According to r²SCAN+U, CoW3(PO4)6 (R3, #146) has a mass density of 4.21 g/cm³.

At the DFT-r2SCAN level, La2Ti2O5S2 (I4/mmm, #139) shows a mass density of 4.83 g/cm³.

According to r²SCAN+rVV10, CaAu2SnS4 (I222, #23) (remark: elastically unstable) has a mass density of 5.81 g/cm³.

According to DFT-r2SCAN, Mn2RhGe (F-43m, #216) (remark: elastically unstable) has a mass density of 8.48 g/cm³.

According to DFT-r2SCAN, In6SnBi (P4/mmm, #123) (remark: elastically unstable) has a mass density of 7.70 g/cm³.

According to DFT-r2SCAN, BaZnIn2Al (I-4m2, #119) (remark: elastically unstable) has a mass density of 5.82 g/cm³.

According to DFT-r2SCAN, Ba2SnTaO6 (I4/m, #87) has a mass density of 7.46 g/cm³.

According to DFT-r2SCAN, AuCu3-type PuPt3 has a mass density of 19.4 g/cm³.

According to r²SCAN+U, MnInF3 (Ama2, #40) (remark: elastically unstable) has a mass density of 4.06 g/cm³.

At the DFT-r2SCAN level, VCr2Ga (P42/mmc) shows a mass density of 6.91 g/cm³.

According to r²SCAN+U, Sr10Co2Fe3Mo5O30 (P-1, #2) has a mass density of 5.66 g/cm³.

At the DFT-r2SCAN level, Ti4N (Cmmm, #65) (remark: elastically unstable) shows a mass density of 4.68 g/cm³.